Computed values

clean (110) facet of Mo, reaction [C5H14NSi]* + Ta(NtBu)(NMe2)3 → NMe2* + [C5H14NSi]Ta(NtBu)(NMe2)2* (Ta(NtBu)(NMe2)3 = (tert-butylimido)tris(dimethylamido)tantalum) at a full inhibitor layer of (dimethylamino)trimethylsilane (bound by SiMe3(NMe2) → SiC5H14N* + ½ H2; 2.0 per nm²), A = 1.54 nm² per cell by r²SCAN+rVV10 (remark: an unconfirmed saddle) -> q_B(reacting Mo, TS) from Bader charge analysis -0.09 e, q_B(reacting Ta, TS) from Bader charge analysis 2.46 e